Simulation summary

pre-reactive complex for gas-phase ligand exchange between TiH3Cl and BH3 to form TiH4 and BH2Cl, singlet state by ωB97X-D3(BJ) => B-Cl distance (bond that the reaction forms) 3.83 Å, B-Cl Mayer bond order (bond that the reaction forms) 0.00